## an O vacancy near the interface of SiO2 on 4H-SiC(1-100), 2.0 Å into the amorphous SiO2 from interface 1, at a site bonded to 2 Si
HISS results
remark: one site in one model; a nearby site is lower; a lower state of another sort isn't counted; the same calculation in HSE06 missed its lab check
effective U for charge state +1: -0.59 eV

## N replacing O near the interface of an amorphous Al2O3 layer on amorphous In3GaZn2O8, at a depth of 0.2 Å in amorphous Al2O3 from interface 1, 3-fold coordinated by Al
HISS results
remark: one site in one model; the same calculation in HSE06 missed its lab check
effective U for charge state 0: 0.16 eV

## interstitial H near the interface of HfO2/SiO2 on Si(110), 0.1 Å into the Si from interface 1, the upper (110) face of Si against SiO2, bonded to 1 O at charge +1, bonded to 1 Si at charge -1
HISS results
remark: one site in one model; its rebonding leaves an atom further out short of a bond; its depth differs with its charge; the same calculation in HSE06 missed its lab check
effective U for charge state 0: -0.10 eV